Mo1 N2 O2 Ti1 (space group C2/m, #12); PBEsol; minimum interatomic distance 1.758 angstrom
ordered PbS0.8Te0.2 (space group C2/m, #12); PBE; minimum interatomic distance 2.929 angstrom
Se1 Te5 (space group P2, #3); PBE; minimum interatomic distance 2.675 angstrom
Ag1 Cu2 Sn1 (space group P21/m, #11); PBE; minimum interatomic distance 2.622 angstrom
TiVCo2Si2 (space group P21/m); PBE; minimum interatomic distance 2.265 angstrom
titanium aluminide (space group C2/m, #12); PBEsol; minimum interatomic distance 2.733 angstrom
Al5 As3 In1 P3 (space group Cm, #8); PBEsol; minimum interatomic distance 2.383 angstrom
ordered Sc0.5Al0.5N (space group Cm, #8); r2SCAN; minimum interatomic distance 1.857 angstrom
Ni2 Pt1 (space group P2/m, #10); PBEsol; minimum interatomic distance 2.506 angstrom
zinc metasilicate (space group C2/m, #12); PBEsol; minimum interatomic distance 1.657 angstrom
In1 N5 Sc2 Y2 (space group C2/m, #12); PBE; minimum interatomic distance 2.243 angstrom
ordered Ga0.25Al0.75P0.25Sb0.75 (space group Cm, #8); PBEsol; minimum interatomic distance 2.381 angstrom
ordered Mg0.25Cd0.25Zn0.5Te (space group Cm, #8); PBE; minimum interatomic distance 2.679 angstrom
AlIn5As6 (space group Cm); PBEsol; minimum interatomic distance 2.479 angstrom
Al1 B1 P2 (space group C2/m, #12); PBEsol; minimum interatomic distance 1.933 angstrom
Cu1 Pt1 (space group C2/m, #12); r2SCAN; minimum interatomic distance 2.574 angstrom